Simulation summary

Compound; Space group; System; Method; Remark; Highest zone-center phonon frequency [cm⁻¹]
Al3InAs4; P-43m; at 6 gigapascals; BLYP; without LO-TO splitting; 373
RuPtGaGe; F-43m; -; PBEsol; without LO-TO splitting; 190